Formula; Symmetry; Case; Method; Computed HOMO-LUMO gap [eV]
palmierite-type Ba3Nb2O8; R-3m; Rh substituting for Nb, 1 in 4; HSE12; 3.158
NaNiAsO4; R-3; Sn substituting for As, 1 in 6; BLYP; 0.213
orthorhombic ordered Sc0.875In0.125N; Pmmm, No. 47; C_N center (site 2 of 5), 1 in 16; HSE06; 0.000
3R-gallium monoselenide; -; Ta_Se center (site 1 of 2), 12.5% Ta; LDA; 0.000